| Formula | Symmetry | Case | Functional | Remark | Result |
|---|---|---|---|---|---|
| the reaction Ir(CH2CHCH2)(CO)3* → Ir(CH2CCH2)(CO)3* + H* on Ir(211) precovered with 5.5 H per nm² | - | 1.82 nm² cell | optB88-vdW//rev-vdW-DF2 | the same calculation in rev-vdW-DF2 missed its lab check on clean surfaces' barriers | energy of the transition state relative to the gas-phase reactant -2.66 eV; energy of the transition state less that on the clean surface, both relative to the gas 1.12 eV |
| Al7BN8 | Cm | iron-for-boron substitution, ordered phase of the alloy | r²SCAN | this charge state isn't settled | distance from the Fe atom to its nearest neighbour, N (charge -2) 2.12 Å; displacement of the Fe atom from the lattice site (charge -2) 0.12 Å |
| 4H-carborundum | - | vanadium-for-silicon substitution neighboring a vacancy on the carbon sublattice, 4H polytype, charge +1, spin 1, on the hexagonal site of C and the hexagonal site of Si, about C3v symmetry, nucleus: V with 3 C at 2.01 to 2.02 Å, part of the defect and with the most spin | HSE06 | not checked against measurements | quadrupole coupling eQVzz/h of ⁵¹V -2.51 MHz; field-gradient asymmetry η 0.00 |
| CH3 adsorbed on Co/Si-terminated CoSi(100) precovered with 8.5 Cl per nm² | - | 1.17 nm² cell | rev-vdW-DF2 | this method missed its lab check on clean surfaces; the surface itself rearranges | adsorption energy (negative if bound) -1.25 eV; change in adsorption energy from the clean surface (positive if weaker) 1.05 eV |
| a shorted capacitor of wurtzite Ga0.67Sc0.33N (0001) between Al-ended RuAl(001) electrodes | - | 8 cation planes thick, ordered alloy with zigzag chains of the rarer cation, CsCl-type RuAl strained to fit the film, abrupt single-domain model | PBEsol with a finer k-mesh on r²SCAN+rVV10 geometries | the same calculation in HSE06 missed its lab check | electron barrier (interface that the polarization points away from) 0.98 eV; electron barrier (interface that the polarization points toward) 0.78 eV; hole barrier (interface that the polarization points away from) 2.06 eV; hole barrier (interface that the polarization points toward) 2.26 eV |
| α-cristobalite SiO2(101) terminated by 4.9 non-geminal single silanol groups per nm² | - | reaction O-SiH2Me* + O3 → O-SiHMe(OOOH)* (oxidant's insertion; following O-H* + SiH3Me → O-SiH2Me* + H2; the grafted Si is bonded to one O of the surface), 1.63 nm² slab cell | ωB97M-V//r²SCAN+rVV10 | not checked against measurements; one determinant describes ozone poorly | activation barrier (from the adsorbed state) 0.61 eV; transition-state energy (relative to the separated reactants) 0.29 eV; reverse barrier 4.21 eV; overall barrier (largest rise from any state to a later one) 0.61 eV |
| perovskite polymorph of KTaO3 | - | (111)-oriented film, +2% biaxial strain, Cm, a_pc ≤ b_pc ≤ c_pc | LDA | not checked against measurements; functionals disagree on how polar it is; the cell is polar, so this may be a frozen ferroelectric's response; the soft mode is very sensitive to the pseudopotentials | ionic polarization from formal charges 2.0 μC/cm² |
| a-InGaZnO4 (cooling rate 3 K/ps) | - | O atom (of those within 4 Å) whose 1s level changes most at an O vacancy (charge 0) | HSE06 on r²SCAN geometries | such values missed their lab check; a learned potential made the glass; some sites may ionize in a larger cell; some sites include a lasting rearrangement of the glass | size of the quadrupole coupling C_Q of ¹⁷O (mean over 31 sites) 4.09 MHz; size of the quadrupole coupling C_Q of ¹⁷O (lowest of 31 sites) 1.50 MHz; size of the quadrupole coupling C_Q of ¹⁷O (highest of 31 sites) 5.86 MHz; scatter (1σ) of the size of the quadrupole coupling C_Q of ¹⁷O (over 31 sites) 1.23 MHz; size of the quadrupole coupling C_Q of ¹⁷O (mean over the 5 sites where it's bonded to 1 In and 2 Ga) 5.35 MHz |
| surface reaction MoF6(ads) + B(ads) → MoF5(ads) + BF(ads) on Mo(110) bearing 23.2 preadsorbed B per nm² | - | simulation cell of 1.12 nm² in the surface plane | harmonic transition-state theory on r²SCAN+rVV10//rev-vdW-DF2 | the same calculation in rev-vdW-DF2 missed its lab check on clean surfaces' barriers; the path's real top is probably higher; only an estimate, as no saddle converged | log10 of the forward rate constant in s⁻¹ (200 °C, per site at unit coverages) 8.9; log10 of the forward rate constant in s⁻¹ (300 °C, per site at unit coverages) 9.7; log10 of the forward rate constant in s⁻¹ (400 °C, per site at unit coverages) 10.3 |
| SiO2-on-GaN heterostructure with (1-100) substrate orientation | - | Ga atom (bonded to 3 N at 1.86 to 1.88 Å; 0.0 Å from the defect's centre; 1.0 Å into the GaN from the interface) at a Ga dangling bond (backed by three N) (charge +1; 1.0 Å into the GaN from the interface) in a stack | PBEsol ΔSCF on HSE06 geometries | atoms' shifts narrowly missed their lab check; one small model of the interface | core-level Ga 2p binding-energy shift (relative to the same atom without the defect) 1.85 eV; initial-state part of the Ga 2p shift (relative to the same atom without the defect) 1.95 eV; final-state (screening) part of the Ga 2p shift (relative to the same atom without the defect) -0.10 eV |
| monoclinic zirconium oxide | - | calcium-for-zirconium substitution neighboring a germanium-for-zirconium substitution, charge -2, atom: Ge with 6 O at 1.82 to 2.08 Å, part of the defect | r²SCAN ΔSCF | such values missed their lab check | core-level Ge 2p binding-energy shift (relative to Ge on Zr's site at charge 0) -0.45 eV; initial-state part of the Ge 2p shift (relative to Ge on Zr's site at charge 0) -0.46 eV; final-state (screening) part of the Ge 2p shift (relative to Ge on Zr's site at charge 0) 0.01 eV |
| a 4-atom Mn cluster on Al(111) | - | lowest form found, unreacted with the surface | RPBE | the same calculation in r2SCAN+rVV10 missed its lab check; rests on an intact structure that is metastable against reacting with the surface | energy to split into adsorbed clusters of 2 and 2 atoms 0.99 eV |
| bilayer of PtSSe (S-Pt-Se from the bottom) in AbC CaB stacking | - | site order: bottom to top, uppercase = anion | HSE06-D3(BJ) on r²SCAN+rVV10 geometries | not checked against measurements | electrostatic potential step (vacuum above minus below) 1497.4 mV |
| rutile SnO2 | P42/mnm | Pt on Sn's site, net spin 1 μB at charge +1 and 0 μB at charge 0 | HISS | this method missed its lab check | transition level above valence band (+1/0) 1.09 eV; transition level below conduction band (+1/0) 2.96 eV |
| (0001) face of bare cobalt | - | ordered monolayer of the carboxylic acid C7HF5O2 (R-COOH → RCOO* + ½ H2, R = pentafluorophenyl), molecular coverage 2.72 nm⁻², 1 per periodic cell | BEEF-vdW on rev-vdW-DF2 geometries | this kind of calculation missed its lab check; such changes were mostly too negative | change in work function on coating 0.16 eV |
| clean AlN(10-10) surface | - | ordered monolayer of the amine C10H6F17N (R-NH2 → RNH2*, R = 1H,1H,2H,2H-perfluorodecyl), molecular coverage 2.59 nm⁻², 2 per periodic cell | rev-vdW-DF2 | this kind of calculation missed its lab check; such tilts were far too large; protons moved, so the layer isn't quite the equation's product | mean tilt of the tails from the surface normal 52 degrees |
| gaseous Te(NH2)(OtBu) | - | name: amido(tert-butoxo)tellurium | ωB97M-V//ωB97X-D3(BJ) | not checked against measurements | vertical ionization energy 8.00 eV; adiabatic ionization energy 7.60 eV; adiabatic electron affinity 0.64 eV |
| cubic dysprosium(III) oxide | - | palladium-for-dysprosium substitution, site 8a, first coordination shell 6 × O, average site–O distance 2.28 Å | r²SCAN with HSE06 band edges | such peaks were too low in GaN | emission peak if radiative (electron capture at charge 0) 1.47 eV |
| reaction Ti(CH3)2(Cp)* → Ti(CH3)(Cp)* + CH3* on Si/Ti-terminated C54-TiSi2(131) (axes a < b < c) | - | - | optB88-vdW//rev-vdW-DF2 | the same calculation in rev-vdW-DF2 missed its lab check | activation barrier from the adsorbed reactant 0.05 eV |
| decomposition of surface-bound RhCl(PF3)2 to surface-bound Rh(PF3)2 and Cl on Rh(211) with 11.2 coadsorbed B atoms per nm² | - | simulation cell of 1.78 nm² in the surface plane | optB88-vdW//rev-vdW-DF2 | the same calculation in rev-vdW-DF2 missed its lab check on clean surfaces' barriers; the surface itself rearranges; only an estimate, as no saddle converged | energy of the transition state relative to the gas-phase reactant -3.79 eV |
| clean GaN(10-10) surface | - | ordered monolayer of the thiol C12H10S (R-SH → RS* + H*, R = biphenyl-4-yl, H* on a surface anion), molecular coverage 3.04 nm⁻², 1 per periodic cell | rev-vdW-DF2 | this kind of calculation missed its lab check; such changes were mostly too negative | change in work function on coating (the step in the vacuum level, with no band bending) -0.71 eV |
| diffusive transport of molybdenum along the Σ3[1-10](111) symmetric tilt GB in tungsten (bcc) | - | - | PBEsol | the same calculation in r2SCAN missed its lab check | activation energy including any defect formation (along [1-10]) 2.09 eV; activation energy including any defect formation (along [11-2]) 2.09 eV; activation energy in the easiest direction minus the bulk's -3.01 eV; activation energy in the easiest direction minus the bulk's, plus the segregation energy -3.12 eV |
| short-circuited CoSi2(001)/Hf0.5Zr0.5O2(001)/CoSi2(001) capacitor with a ferroelectric Pca2_1 film and Si-terminated electrodes | - | 8 cation planes thick, ordered alloy, fluorite-type CoSi2 strained to fit the film, abrupt single-domain model, polarization counted from cubic fluorite, with 1 O added for each outermost cation at its top interface, at the bottom electrode | r²SCAN+rVV10 | this method missed its lab check; the electrode is strained by up to 5.1%; an electrode reconstructed; includes any change in the interface's bonding | change in the electron barrier on polarization switching (pointing away from the electrode minus toward it) -0.03 eV; effective screening length -0.002 Å |
| bond-breaking step that turns adsorbed CH3CH(CH3)NH into adsorbed CH3CH(CH3)N plus hydrogen adatom on Co/Si-terminated CoSi2(110) | - | - | optB88-vdW//rev-vdW-DF2 | not checked against measurements | reaction energy (each species adsorbed separately) 0.07 eV |